Computed values

compound; space group; method; remark; result
β-SrHN; -; r²SCAN+D4; doubtful: it includes the strain energy of another functional's geometry; formation energy -0.88 eV per atom
MgSc₂SnN₄; No. 25; B3PW91; -; "calculated widest gap near the Fermi level 2.056 eV; calculated gap between filled and empty levels 2.056 eV"